compound	symmetry	system	functional	remark	result
M-phase (P21/c) HfO2 (111) film with 6 layers of metal ions and vacuum on both sides	-	unpassivated slab, 1 Al in place of Hf and 1 interstitial H per 49 Å² in-plane cell, dopants in the topmost cation layer	r2SCAN+rVV10	not checked against measurements; the k-mesh can miss a band edge	E_vac − E_VBM at the surface closest to the dopants 6.65 eV; ionisation potential of the surface furthest from the dopants 7.18 eV; EA (surface nearest the dopants) 2.18 eV; E_EA at the face opposite the dopant side 2.71 eV; calculated band gap (counting any surface states) 4.47 eV
gaseous Zn(OAc)2	-	name: bis(acetato)zinc	G0W0@ωB97X-D3(BJ)//ωB97X-D3(BJ)	not checked against measurements	IE of occupied level 14, numbered from the top with degenerate levels merged 18.7 eV; IE of occupied level 15, numbered from the top with degenerate levels merged 18.7 eV; IE of occupied level 16, numbered from the top with degenerate levels merged 24.4 eV; IE of occupied level 17, numbered from the top with degenerate levels merged 30.4 eV; IE of occupied level 18, numbered from the top with degenerate levels merged 33.4 eV
Si3Ge (P-4m2) with Tl on 12.5% of the Ge sites (1.5×10²¹ cm⁻³)	-	ordered alloy, periodic array of neutral dopants, at the undoped r2SCAN lattice, no spin-orbit coupling	DFT (r2SCAN)	not checked against measurements	shift caused by doping in the lowest of the levels split from the top of the valence band -0.818 eV; SW of the lowest VBM sublevel 15 %; doping-induced shift of the second-lowest sublevel of the split valence band edge 0.343 eV; spectral weight of the second-lowest VBM-derived level 82 %
*ZrHI3 + *H → *ZrI3 + *H2 on ZrAl3(110) (D0₂₃, Al-terminated)	-	-	harmonic transition-state theory on RPBE//rev-vdW-DF2	the saddle is only one stage's, and another may be higher; a lower path, on which other bonds change too, may exist; DFT didn't follow the whole path	lg(k_f/s⁻¹) at 200 °C, site-normalised, unit coverages 3.9; lg(k_f/s⁻¹) at 300 °C, site-normalised, unit coverages 5.8; lg(k_f/s⁻¹) at 400 °C, site-normalised, unit coverages 7.2; log10 of the site-normalized backward rate constant in s⁻¹ at unit coverages, 300 °C 8.6
the aqueous oxidation of the Si-H bond of SiH(SiH3)2-H (a cluster model of silicon) by H2O2	-	2 further explicit waters, etchant at 1 mol/L, multistep oxidation	r2SCAN-D4/SMD//B3LYP-D4	this method missed its lab check	reactant-complex free energy at 25 °C, referenced to the free reactants 29.2 kJ/mol; Gibbs free energy of the first transition state (Si-O bond formation) relative to the separated reactants at 25 °C 113.1 kJ/mol; G(adduct intermediate) − G(separated reactants) at 25 °C 104.4 kJ/mol; Gibbs free energy of TS2 (H–O bond formation, Si–H and O–O bond cleavage) relative to the separated reactants at 25 °C 105.4 kJ/mol; ΔG of the product complex vs. separated reactants (25 °C) -389.1 kJ/mol
SiH3CH3 adsorbed on the CH2CHCH2-precovered Si-terminated CoSi2(111) surface (6.3 CH2CHCH2/nm²)	-	supercell area of 1.12 nm²	RPBE//rev-vdW-DF2	the same calculation in rev-vdW-DF2 missed its lab check on clean surfaces; the surface itself rearranges; the search may have missed a lower arrangement of the layer	surface binding energy of the adsorbate, E_b (negative if bound) 0.14 eV; ΔE_ads relative to the clean surface (positive = weaker adsorption) 0.00 eV
amorphous gallium zinc oxide with an atomic Ga:Zn ratio of 1:2	-	O atom (bonded to 1 Ga and 2 Zn at 1.86 to 1.94 Å), no defects, quench #7	r2SCAN with semicore states	such values missed their lab check; a learned potential made the glass	¹⁷O quadrupolar coupling constant C_Q 4.98 MHz
zinc-blende Si0.5Ge0.5	F-43m	Ta_{Si} center, an ordered alloy, charge 0, spin 1/2, about D2d symmetry, nucleus: Si with 4 Ge at 2.40 Å, 3.95 Å from the atom with the most spin, mean of 4 alike	hybrid DFT (HSE06)	-	atomic spin population (Voronoi partitioning) -0.001 electrons; p-projected spin magnetization within the atom's PAW sphere -0.001 electrons